Computed values

We ran r2SCAN on CsCd3Sn2 (C2/m) and found that its formation energy is -0.1 eV per atom.
When BaAgSF (P4/nmm) is calculated with HSEsol, the volume is 20 Å³ per atom.
We ran G0W0@r2SCAN on Na6O(SO4)2 (Fm-3m) and found that its theoretical excess of the least direct gap over the band gap by G0W0, before the exciton is 0.02 eV.
We ran r2SCAN+U on Ni7SnB16O32 (C2) and found that its shear modulus is 87 GPa and its Young's modulus is 226 GPa.
We ran r2SCAN+rVV10 on CsCeZnTe3 (Cmcm) (remark: the magnetic order is undecided) and found that its magnetic moment is 0.0 μB per atom.
When Sc2ZrCo (Pnma) is calculated with r2SCAN, the magnetic moment is 0.0 μB per atom.
When Mg2ZnP2 (P3m1) is calculated with r2SCAN+rVV10, the bulk modulus is 73 GPa.
We ran r2SCAN on Ni8Zn8CSb8 (Imm2) (no spin) and found that its formation energy is -0.1 eV per atom.